Calculated properties

DFT-r2SCAN gives an O atom (neighbours Ga at 1.82 Å (which has 4 O), Ga at 1.83 Å (4 O), In at 2.55 Å (5 O); 2.4 Å from the defect) at interstitial H (charge -1; as H on metal; nearest metals Ga at 1.8 Å, In at 2.0 Å, In at 2.1 Å, Ga at 3.0 Å and Ga at 3.6 Å) in amorphous In-Ga oxide (In:Ga = 1:2) (remark: not checked against measurements; a learned potential made the glass; usually not the lowest form at this charge; without the cell's charged background, about 0.2 eV higher per unit of positive charge; with the core hole its sign may differ) an O 1s binding energy shift without final-state effects, relative to the O average in the defect-free film of -0.57 eV and a defect-induced initial-state shift in the O 1s binding energy of the same atom of -0.50 eV. DFT-r2SCAN gives an In atom (bonded to 5 O; 2.64 Å from the defect) at an O vacancy (charge +2; the missing O was bonded to 2 In and 1 Zn; nearest metals In at 2.3 Å, Zn at 2.4 Å, In at 2.6 Å, Zn at 2.9 Å and In at 3.1 Å) in amorphous In-Ga-Zn oxide (In:Ga:Zn = 4:1:1) (remark: not checked against measurements; a learned potential made the glass; without the cell's charged background, about 0.2 eV higher per unit of positive charge; with the core hole its sign may differ) an In 1s binding energy shift without final-state effects, relative to the In average in the defect-free film of 0.11 eV and a defect-induced initial-state shift in the In 1s binding energy of the same atom of 0.48 eV. PBE0-D3(BJ) on r2SCAN+rVV10 geometries predicts that the reaction W-O + H2S → W-SH + H-O of one molecule with one W-O bond in vitreous WO₃ (representative scissile bond of 1.93 Å, attacked W center 6-fold coordinated by O, departing O 2-fold by W with a bond angle of 109°) (remark: a learned potential made the glass; its cells are open ones, with large voids) has a theoretical E_g(Γ) before the molecule arrives of 4.51 eV and a theoretical Γ-point band gap of the supercell in the pre-reaction complex of 2.35 eV. DFT-HSE06 gives F on O's site next to Ga on Hf's site in HfZrO4 (space group Pc) (polar orthorhombic phase, Hf and Zr in alternate (001) planes, charge +1, spin 1/2, on the O site with 2 Hf and 1 Zr at a mean 2.11 Å, about C1 symmetry, nucleus: Zr with 7 O at 2.02 to 2.37 Å, 2.37 Å from the atom with the most spin) (remark: a lower, rearranged state exists; the isotropic part lacks core polarization) an axial hyperfine parameter b of ⁹¹Zr (defined by A∥ = a + 2b) of 0.33 MHz. LAK on r2SCAN geometries gives a Zn atom (bonded to 4 O; 3.48 Å from the defect) at an O vacancy holding one H (charge -1; as H on metal; the missing O was bonded to 1 Ga and 3 Zn; nearest metals Zn at 1.8 Å, Zn at 1.9 Å, Ga at 2.3 Å, Zn at 2.4 Å and Zn at 3.3 Å) in amorphous Ga-Zn oxide (Ga:Zn = 1:2) (remark: such values missed their lab check; a learned potential made the glass; metals trap two of the electrons, and in HSE06 such forms are almost never as stable as charge +1; includes a lasting rearrangement of the glass) a ⁶⁷Zn C_Q of 23.3 MHz. PBEsol on rescaled r2SCAN geometries gives the Al_Ru–P_Ru defect pair in ruthenium (space group P6₃/mmc) (96 atoms in the defect-free supercell) (remark: the same calculation in r2SCAN missed its lab check on indium's pairs in Cu and Ag; the interaction reaches far, so further shells and periodic images may matter) a maximum binding energy among the configurations examined (attraction positive) of 0.143 eV. r2SCAN with HSE06 band edges predicts that Au on B's site in Al7BN8 (space group Cm) (an ordered alloy) (remark: spin-orbit coupling matters here, and is left out; less sure for a partly filled d or f shell; a charge may not be stable; a lower state may be missing; the host's gap may be too narrow) has a (2+/1+) thermodynamic transition level above the valence band edge of 0.27 eV and a (2+/1+) thermodynamic transition level below the conduction band edge of 4.82 eV. r2SCAN+rVV10 gives the band of the C-C stretch of CH bonded to two C and Co (mixed with the bend of CH bonded to two C and Co; the higher in wavenumber of 2 such; 2 modes per cell) at the reacting site after the step CoCp(CO)2 → Co(C5H5)(CO)* + CO* on uncovered (110) face of molybdenum (cell area 1.1 nm²) (remark: such values missed their lab check in r2SCAN+rVV10; the product may have lower forms) a lower end of the band's harmonic frequency range of 1358 1/cm and a harmonic wave number of the uppermost mode in the band of 1369 1/cm. rev-vdW-DF2//r2SCAN+rVV10 gives the ligand transfer F* + Al(NMe2)3 → NMe2* + AlF(NMe2)2, which hands NMe2 to a top Zn atom (originally bonded to 4 F and 1 O) on fluorinated wz-ZnO(101̄0), 11.9 F nm⁻² (1.34 nm² surface cell) (remark: not checked against measurements; the surface is metastable, as it has a lower form) an overall reaction energy, separated reactants to separated products of -1.14 eV and a net reaction energy including product desorption, relative to the separated reactants, for the lowest-energy surface form found of -1.12 eV. DFT-HSE06 gives magnesium at a substitutional site complexed with silicon at a substitutional site (Mg_{C}–Si_{C}) in cubic diamond (carbon) (charge +1, spin 1/2, about Cs symmetry, nucleus: Mg with 9 C at 1.82 to 2.12 Å and 1 Si at 2.23 Å, part of the defect, 1.85 Å from the atom with the most spin) (remark: probably depends on the cell's size; the isotropic part lacks core polarization) a ²⁵Mg isotropic hyperfine coupling constant of 1.03 MHz and an anisotropic ²⁵Mg hyperfine coupling constant b (A∥ = a + 2b) of -2.04 MHz. ωB97M-V/SMD//B3LYP-D4 gives aqueous InF2(H2O)-NHIn(OH)2(H2O) (before any attack on the bond shown by the dash) a Wiberg bond index of the In–N bond to the leaving group of 0.51, an IAO-derived charge of the indium center of 1.72 e, an intrinsic atomic orbital (IAO) charge of the departing nitrogen of -1.01 e, an E(HOMO) of -10.791 eV and an ε_LUMO (orbital may be diffuse) of -0.163 eV. ωB97M-V/C-PCM//B3LYP-D4 predicts that Si–O bond cleavage in Si(OSiH₃)(OH)₂-OSiH₃ (a cluster model of SiO₂) by OH⁻ in aqueous solution (4 added explicit waters, c(etchant) = 1 mol/L, along the associative path) (remark: this method missed its lab check) has a Gibbs free energy of activation ΔG‡ at 25 °C for the greatest climb from the reactants or any previously reached minimum of 59.8 kJ/mol and a lg(k/s⁻¹) per bond from Eyring theory at 25 °C and c(etchant) = 1 mol/L of 2.3. LC-ωPBE-D3(BJ)/SMD//B3LYP-D4 gives Si–Ge bond oxidation by aqueous H₂O₂/HCl in the Si(OH)₃-GeH₃ cluster model of SiGe (3 additional explicit water molecules, 1 M preassociated etchant, stepwise oxidation) (remark: this method missed its lab check; the change with temperature is unreliable; ωB97M-V's barriers for Ge and SiGe are far above those from measured etch rates) a log₁₀(k_TST/s⁻¹) per bond (80 °C, [preassociated etchant] = 1 M) of -5.4. DD-PBE0 on HSE06 geometries gives lithium substituting for aluminum complexed with silicon substituting for aluminum (Li_{Al}–Si_{Al}) in aluminum nitride (charge 0, spin 1/2, about C1 symmetry, nucleus: Si with 4 N at 1.71 to 1.80 Å, part of the defect, 3.78 Å from the atom with the most spin) (remark: the isotropic part lacks core polarization) a ²⁹Si a_iso of 1.00 MHz and a ²⁹Si anisotropic HFCC A_aniso (A∥ = A_iso + 2A_aniso) of -0.25 MHz. one-shot HSE06 on r2SCAN+rVV10 orbitals and geometries predicts that a free-standing (110) film of 6 cation layers cut from rutile (P42/mnm) TiO2 (2×1 cell, bare, doped with 2 Sm for Ti and 1 O vacancy per 38 Å² cell, dopants in the middle layers) (remark: not checked against measurements) has a solution energy (taking up bixbyite Sm2O3 and giving off rutile TiO2) of 0.589 eV per Sm. rev-vdW-DF2//r2SCAN+rVV10 predicts that the etch reaction CoO(s) + 2 HCl(g) + 2 pyridine(g) → CoCl2(py)2(g) + H2O(g) (py = pyridine) of CoO in its bulk form (space group Fm-3m) (remark: only r2SCAN+rVV10 has a lab check's verdict) has an energy change of the overall reaction per etched atom of -2.01 eV. TASK predicts that Ge on Si's site near the interface of HfO2/SiO2 on Si(001) (1.2 Å into the amorphous SiO2 from interface 2, the first interface of SiO2 with HfO2, at a site bonded to 4 O) (remark: one site in one model; includes a wider rearrangement of the stack; the same calculation in HSE06 missed its lab check) has an effective electron correlation energy, U_eff, of the defect in charge state -1 of -1.29 eV. DD-r2SCAN + one-dimensional multiphonon theory with HSE06 coupling gives mercury substituting for indium (Hg_{In}) in bixbyite indium oxide (In site with O coordination number 6 and average bond distance 2.19 Å, supercell moment 1 μB for charge 0, 0 μB for charge -1) (remark: other routes probably dominate; such values missed their lab check badly, and real capture can be far faster) an electron capture cross-section σ_n at 300 K via direct multiphonon emission, defect charge q = 0 before capture of 6.1e-21 cm². PBEsol on r2SCAN geometries predicts that germanium impurity atoms dissolved in trinickel silicide (space group Pm3̄m) (chemical-potential range limited by precipitation of the pure elements or by vacancies forming spontaneously, without other compounds as competing phases) (remark: not checked against measurements) has a Ni-rich equilibrium activation enthalpy of interstitial diffusion, with its most stable site as the zero of energy of 5.81 eV and a Si-rich equilibrium activation enthalpy of interstitial diffusion, with its most stable site as the zero of energy of 4.63 eV. rev-vdW-DF2 predicts that the reaction Hf(N(CH3)2)3(NH)* → Hf(HN(CH3)2)(N(CH3)2)2N* on Hf/N-terminated HfN(100) has a length of the breaking N-H bond in the transition state of 1.37 Å, a N–H distance in the transition state, forming bond of 1.33 Å, a transition-state imaginary-mode wavenumber with immobile slab atoms, sign dropped of 1466 1/cm, a total net Bader charge of the adsorbed species in the TS geometry of -1.00 e and a ZPE(TS) − ZPE(reactant state) of -0.03 eV. ωB97M-V/C-PCM//B3LYP-D4 predicts that Si-C bond oxidation of Si(OH)₂F-CH₂SiH₃ (cluster model for SiC or SiCO) by aqueous peroxyacetic acid (extra explicit H2O: 3, etchant: 1 mol/L, reaction type: multistep oxidation) (remark: this method missed its lab check; the change with temperature is unreliable; probably too high, as this functional overestimates saddles with a long O-O bond) has a lg(k/s⁻¹) per bond from Eyring theory at 80 °C and c(etchant) = 1 mol/L of -12.2. optB86b-vdW on r2SCAN geometries gives vacancy-assisted zirconium migration in tungsten (space group Pm3̄n) (substituting for W, as a complex with a vacant W site) (remark: the same calculation in r2SCAN missed its lab check on differences between solutes) an activation energy of diffusion with equilibrium vacancies of 6.49 eV and a Q at fixed vacancy concentration of 2.88 eV. CCSD(T)//ωB97X-D3(BJ) predicts that the gas-phase ion-pair formation e⁻ + PhNMe2 → Ph⁻ + NMe2⁺ (rearranged) + e⁻ (parent molecule: N,N-dimethylaniline) (remark: not checked against measurements) has a thermodynamic threshold (T = 0 K) of 8.62 eV. RPBE ΔSCF on r2SCAN+rVV10 geometries predicts that an O atom (in H3OSi; bonded to H and Si) of reacted SiH3(OH) (split into H3OSi (on Cu) and H (on Cu)) on uncovered (111) face of copper (1.14 nm⁻² coverage) (remark: not checked against measurements; other products may be lower) has an O 1s CLS with the bare substrate's work function added, vs. gaseous SiH₃(OH) (O site bonded to H and Si) of -2.91 eV. binary-encounter-Bethe (BEB) theory on G0W0 levels//ωB97X-D3(BJ) gives gaseous HfCl2(NH2) (name: amidodichlorohafnium) (remark: not checked against measurements) a total EI cross section (50 eV) of 14.0 Å², a total EI cross section (70 eV) of 14.5 Å², a total EI cross section (100 eV) of 13.8 Å², a total EI cross section (200 eV) of 10.7 Å², a total EI cross section (500 eV) of 6.17 Å² and a total EI cross section (1000 eV) of 3.71 Å². r2SCAN on r2SCAN+rVV10 geometries gives a C atom (in a molecule with no bond to the surface; bonded to H, 2 C and Ru; one of 8 alike) of intact adsorbed Ru(EtCp)2 on monoclinic HfO₂(1̄11) hydroxylated to 2.3 bridged and 2.3 terminal OH groups/nm² (0.76 nm⁻² coverage) an initial-state Bader charge of C (no core hole) of -0.05 e, a Bader charge of C with the core hole (hole charge included) of -1.23 e, an increase in the adsorbate's Bader electron population with the core hole (an overestimate of the charge transfer) of 0.08 and a spread of the C 1s initial-state shifts across like atoms (highest minus lowest) of 0.21 eV. LAK on r2SCAN geometries predicts that an O atom (bonded to 2 Ga; to 3 Ga without the defect; 2.64 Å from the defect) at an O vacancy holding one H (charge -1; as H on metal; the missing O was bonded to 2 In and 2 Ga; nearest metals Ga at 2.3 Å, In at 2.3 Å, Ga at 2.5 Å, In at 2.7 Å and Ga at 2.8 Å) in amorphous In-Ga-O with In:Ga = 1:1 (remark: such values missed their lab check; a learned potential made the glass; it may ionize in a larger cell; metals trap two of the electrons, and in HSE06 such forms are almost never as stable as charge +1) has a ¹⁷O quadrupolar coupling constant C_Q of 5.60 MHz. r2SCAN-D4//ωB97X-D3(BJ) gives the gas-phase ligand exchange Ti(N(CH3)2)4 + Al(CH3)2Cl → Ti(N(CH3)2)3Cl + Al(N(CH3)2)(CH3)2 (remark: not checked against measurements) an enthalpy of reaction at 298 K of -36.2 kJ/mol. rev-vdW-DF2 with spin-orbit coupling gives bilayer GaSe-structure In₂SeTe in AbbA BccB stacking with Se faces meeting at the interface (Te-In-In-Se below, Se-In-In-Te above) (stacking written from the bottom layer up, anion sites capitalized) (remark: not checked against measurements) an avg. ESP at upper-layer atoms minus avg. ESP at lower-layer atoms of 18.0 mV. LAK on r2SCAN geometries gives an In atom (bonded to 5 O; 2.70 Å from the defect) at interstitial H (charge -1; as a hydroxyl; nearest metals Zn at 2.1 Å, Zn at 2.3 Å, Zn at 2.4 Å, In at 2.5 Å and In at 2.7 Å) in a-In–Ga–Zn–O with cation ratio In:Ga:Zn = 2:1:3 (remark: such values missed their lab check, which had only other elements; a learned potential made the glass; the structure isn't a minimum in HSE06; metals trap two of the electrons, and in HSE06 such forms are almost never as stable as charge +1; includes a lasting rearrangement of the glass) an indium-115 quadrupolar coupling C_Q of 135 MHz. DFT-HSE06 predicts that Ga on Sn's site next to Sb on Sn's site in rutile SnO2 (space group P42/mnm) (in its lowest form at each charge) (remark: the pair may not be bound; the supercell may bias an open shell's anisotropy; a charge isn't stable at this strain; not checked against measurements) has a ΔE^f (q = +2, E_F = E_v, hydrostatic, ΔV/V_0 = -1.5%) of -84 meV and a change in defect formation energy at -2% biaxial strain in the (001) plane for charge state +2, with the Fermi level at the VBM of -132 meV. ωB97M-V//ωB97X-D3(BJ) gives gaseous MgCp(tBu) (name: (tert-butyl)(cyclopentadienyl)magnesium) (remark: not checked against measurements; the ion is at best metastable) an EA_adiab of -0.05 eV and a vertical electron detachment energy of the anion of 0.41 eV.